Computed values

With r2SCAN meta-GGA, we obtain for N replacing O (NO) in corundum (Al2O3) (neutral charge state with 1 unpaired electron) a radial distance R of the 2 nearest Al atoms from N of 1.89 Å, a N–Al stretching force constant for the 2 nearest Al neighbors of 9.8 eV/Å², a N–Al distance (3rd to 4th nearest Al atoms) of 2.01 Å and a radial force constant per pair for the 3rd to 4th shortest N–Al distances of 2.1 eV/Å².